Simulation summary

crystal  symmetry  method  result
KRhTe2  P-3m1  MACE-MPA-0 (machine-learned potential)  single-crystal elastic constant C44 15.82 GPa; polycrystalline Poisson's ratio ν (Hill average) 0.320; longitudinal sound velocity vl (polycrystalline) 3.457 km/s; aggregate shear-wave velocity VS 1.777 km/s; ΘD (elastic) 192.2 K
RbK3N4F2  Cm  DFT-r2SCAN  volume 19.1 Å³/atom
Ge  P21/m  DFT-HSE06  calculated minimum direct band gap 0.484 eV
AlBiMg2O6  R3  DFT-r2SCAN  minimum optical phonon frequency ω_min at the Γ point (imaginary modes negative) 188.4 cm⁻¹; average electronic part of the relative permittivity 4.001; zero-frequency electronic refractive index (directional average) 2.000; birefringence Δn (ne − no) -0.146